Computed values

At the r²SCAN level, the (111) surface of Mg2C (Fm-3m) (ending in Mg over C) shows a tensile surface stress averaged over directions of 2.9 N/m.
According to r²SCAN, a (001)-oriented monoclinic CuHf4Si4 surface (C2/m, no. 12) (terminated by half a layer of Cu, with HfSi beneath) has a tensile surface stress averaged over directions of 0.8 N/m.
At the r²SCAN level, a (10-10)-oriented hexagonal AgIr2Mg3Y3 surface (P-62m, no. 189) (terminated by half a layer of YMgAg, with Mg beneath) shows a tensile surface stress averaged over directions of 1.4 N/m.
According to r²SCAN, the (110) surface of TaMnFeAl (F-43m) (ending in TaMnFeAl over TaMnFeAl) has a tensile surface stress averaged over directions of 2.2 N/m.
According to r²SCAN, the (010) surface of Mg2Au3Al (Cmmm) (ending in Mg over Au) has a tensile surface stress averaged over directions of 1.8 N/m.
According to r²SCAN, a (01-12)-oriented rhombohedral InP3 surface (R-3m, no. 166) (In-terminated, with P beneath) has a tensile surface stress averaged over directions of -0.7 N/m.
At the r²SCAN level, a (001)-oriented orthorhombic BaGe5 surface (Imma, no. 74) (Ba-terminated, with 2 Ge beneath) shows a tensile surface stress averaged over directions of 0.6 N/m.
According to r2SCAN+rVV10, a (10-110)-oriented rhombohedral Sr2N surface (R-3m, no. 166) (Sr-terminated, with N beneath) has a tensile surface stress averaged over directions of 0.5 N/m.
According to r2SCAN+rVV10, a (110)-oriented wurtz-stannite GaCd2AgSe4 surface (Ag-terminated, with Se beneath) has a tensile surface stress averaged over directions of -0.1 N/m.
At the r²SCAN level, the (010) surface of SrIr (Cmcm) (ending in Sr over Ir) shows a tensile surface stress averaged over directions of 1.4 N/m.
According to r²SCAN, a (010)-oriented orthorhombic Ga2Mg4Sr surface (Cmmm, no. 65) (terminated by 2 Mg, with Ga beneath) has a tensile surface stress averaged over directions of 0.1 N/m.
At the r²SCAN level, a (001)-oriented orthorhombic Cu2Y3 surface (Cmmm, no. 65) (terminated by half a layer of Y, with YCu2 beneath) shows a tensile surface stress averaged over directions of 1.1 N/m.
According to r²SCAN, a (001)-oriented monoclinic Sn2AuLa2 surface (C2/m, no. 12) (La-terminated, with Sn beneath) has a tensile surface stress averaged over directions of 1.5 N/m.
According to r²SCAN, a (110)-oriented C15 Mn2U surface (terminated by half a layer of Mn, with UMn beneath) has a tensile surface stress averaged over directions of 0.3 N/m.
At the r2SCAN+rVV10 level, a (101)-oriented triclinic C10H4O4Pb surface (P-1, no. 2) (O-terminated, with O and C beneath) shows a tensile surface stress averaged over directions of 0.0 N/m.
At the r²SCAN level, a (105)-oriented orthorhombic Sc5AsS4 surface (Immm, no. 71) (Sc5AsS4-terminated, with Sc5AsS4 beneath) shows a tensile surface stress averaged over directions of 1.8 N/m.
According to r²SCAN, a (001)-oriented orthorhombic Ti2Sc surface (Cmcm, no. 63) (Ti2Sc-terminated, with Ti2Sc beneath) has a tensile surface stress averaged over directions of 0.8 N/m.
According to r2SCAN+rVV10, a (01-1)-oriented triclinic H5As3O10 surface (P-1, no. 2) (terminated by half a layer of H, with H and O beneath) has a tensile surface stress averaged over directions of 0.4 N/m.
At the r²SCAN level, a (01-12)-oriented rhombohedral In2Li3 surface (R-3m, no. 166) (terminated by half a layer of Li, with Li and In beneath) shows a tensile surface stress averaged over directions of 0.2 N/m.
At the r²SCAN level, a (0001)-oriented rhombohedral Ag6BaF12 surface (R-3m, no. 166) (Ag6BaF12-terminated, with Ag6BaF12 beneath) shows a tensile surface stress averaged over directions of 0.8 N/m.
At the r²SCAN level, the (11-20) surface of Sr2BiIrO6 (R-3) (ending in O over O and O) shows a tensile surface stress averaged over directions of 0.4 N/m.
According to r²SCAN, the (110) surface of Zr3TiN4 (Pm-3m) (ending in half a plane of Zr2N2 over ZrTiN2) has a tensile surface stress averaged over directions of 2.6 N/m.
At the r2SCAN+rVV10 level, a (100)-oriented tetragonal Sr2SeS surface (P4/mmm, no. 123) (terminated by half a layer of SrSe, with SrS beneath) shows a tensile surface stress averaged over directions of 0.4 N/m.
According to r²SCAN, a (10-14)-oriented rhombohedral Pt3Ba surface (R-3m, no. 166) (Pt-terminated, with BaPt beneath) has a tensile surface stress averaged over directions of 1.4 N/m.
At the r²SCAN level, the (110) surface of HgBeSe2 (I-42d) (ending in Se over HgBe) shows a tensile surface stress averaged over directions of 0.4 N/m.
According to r²SCAN, the (100) surface of Na (Im-3m) (ending in Na over Na) has a tensile surface stress averaged over directions of 0.3 N/m.
According to r²SCAN, the (100) surface of Ga2SnO4 (Ama2) (ending in half a plane of SnO over O) has a tensile surface stress averaged over directions of 0.1 N/m.
At the r²SCAN level, a (001)-oriented famatinite Cu3SbS4 surface (I-42m, no. 121) (terminated by half a layer of Cu, with 2 S beneath) shows a tensile surface stress averaged over directions of -0.1 N/m.
At the r²SCAN level, a (210)-oriented cubic TbN surface (Fm-3m, no. 225) (TbN-terminated, with TbN beneath) (remark: 4f levels left out) shows a tensile surface stress averaged over directions of 0.5 N/m.
At the r²SCAN level, a (10-11)-oriented hexagonal Ga2CaAs2 surface (P63/mmc, no. 194) (terminated by half a layer of CaGa2, with Ga beneath) shows a tensile surface stress averaged over directions of 0.6 N/m.
According to r2SCAN+rVV10, a (101)-oriented triclinic PdNF surface (P-1, no. 2) (F-terminated, with Pd beneath) has a tensile surface stress averaged over directions of -0.8 N/m.
According to r²SCAN, a (100)-oriented monoclinic Ag2Ba5 surface (C2/c, no. 15) (terminated by half a layer of Ba, with Ba and Ag beneath) has a tensile surface stress averaged over directions of 0.1 N/m.